Calculated properties

According to optB88-vdW, orthorhombic Ta5Mn [Cmmm, No. 65] has a D(E) averaged from about 0.2 eV below to about 0.2 eV above EF of 1.007 states/eV per atom. According to r2SCAN, rhombohedral KAgCl3 [R-3c, No. 167] (under biaxial strain of +0.8% in the (0001) plane) has a D(E) averaged from about 0.2 eV below to about 0.2 eV above EF of 0.272 states/eV per atom, an E(ε) − E(0) of 0.434 meV/atom and an average in-plane normal stress (+ tensile, − compressive) of 0.409 GPa. According to TM, tetragonal TiMn2In [P4/mmm, No. 123] (lattice fixed to that of TiMn2Al) (remark: doubtful) has a D(E) averaged from about 0.2 eV below to about 0.2 eV above EF of 0.494 states/eV per atom, a mean magnitude of the group velocity on the Fermi surface of 2.517 10⁵ m/s, a near-EF spin polarization of -48.50 % and a largest atomic spin magnetic moment of 1.807 μ_B. According to HSE06, trigonal Ti2SnS3Se3 [P3m1, No. 156] (-1.5% [1-100] uniaxial strain) has a D(E) averaged from about 0.2 eV below to about 0.2 eV above EF of 0.064 states/eV per atom. According to AM05, V3W2Al [P4/mmm] has a D(E) averaged from about 0.2 eV below to about 0.2 eV above EF of 0.755 states/eV per atom. According to HSE06, orthorhombic Au4In3Sb [Cmmm, No. 65] has a D(E) averaged from about 0.2 eV below to about 0.2 eV above EF of 0.334 states/eV per atom. According to r2SCAN, cubic CaNbO3 has a D(E) averaged from about 0.2 eV below to about 0.2 eV above EF of 0.239 states/eV per atom. According to HSE06, hexagonal Ti3Ru3GeSi2 [P-62m, No. 189] has a D(E) averaged from about 0.2 eV below to about 0.2 eV above EF of 0.422 states/eV per atom. According to LDA, rhombohedral Sr2IrCu [R3m, No. 160] has a D(E) averaged from about 0.2 eV below to about 0.2 eV above EF of 0.600 states/eV per atom and a mean magnitude of the group velocity on the Fermi surface of 2.409 10⁵ m/s. At the HSE03 level, tetragonal Pd2Pt2Al [I4/mmm, No. 139] shows a D(E) averaged from about 0.2 eV below to about 0.2 eV above EF of 0.498 states/eV per atom. At the PBEsol level, ScPtCuSn [F-43m] shows a D(E) averaged from about 0.2 eV below to about 0.2 eV above EF of 0.359 states/eV per atom, a mean magnitude of the group velocity on the Fermi surface of 5.192 10⁵ m/s, a VRH shear modulus G of 27.44 GPa, an aggregate Young's modulus Y (VRH) of 77.26 GPa, a C11 of 146.4 GPa and a C12 of 135.9 GPa. At the r2SCAN level, Sc2ZrNiCu2Al3 [Amm2] (+0.75% biaxial strain in the (100) plane) shows a D(E) averaged from about 0.2 eV below to about 0.2 eV above EF of 0.486 states/eV per atom, an E(ε) − E(0) of 0.138 meV/atom and an average in-plane normal stress (+ tensile, − compressive) of 0.400 GPa.